Simulation summary

| compound | space group | system | theory | modulus of rigidity [GPa] | Young's modulus [GPa] |
|---|---|---|---|---|---|
| BiLiO4Pd2 | P4/nmm | - | DFT (r2SCAN) | 31 | 83 |
| B6BePr2Si | Amm2 | - | DFT-PBE | 107.9 | 255 |
| O2Se | Pbcm | - | r2SCAN+rVV10 | 21.1 | 51.8 |
| BaSe2 | C2/c | - | r2SCAN+rVV10 | 13 | 35 |
| CaO6PbTe | P312 | - | DFT (r2SCAN) | 47 | 121 |
| Al2FeNi3 | P-3m1 | - | DFT (r2SCAN) | 48 | 133 |
| Cr3Si-type AsV3 | - | - | DFT (r2SCAN) | 117 | 297 |
| Ni6Zn2CN | P4/mmm | - | DFT (r2SCAN) | 70 | 189 |
| AlLuZn | P-6m2 | - | DFT (r2SCAN) | 69 | 162 |
| CsGa25Ge23Te24 | R3 | - | r2SCAN+rVV10 | 10 | 24 |
| Mo3Se4 | R-3 | no spin | DFT (r2SCAN) | 21 | 51 |
| BFeTa | P-62m | no spin | DFT-PBE | 177 | 442 |
| Bi2O8Pd5 | P-4m2 | - | r2SCAN+rVV10 | 23 | 65.4 |
| B2Ce | P6/mmm | - | DFT-PBE | 133.9 | 310 |
| Pd2SrZn | R-3m | - | DFT (r2SCAN) | 36 | 94 |
| γ-CuBr | F-43m | - | r2SCAN+rVV10 | 10 | 30 |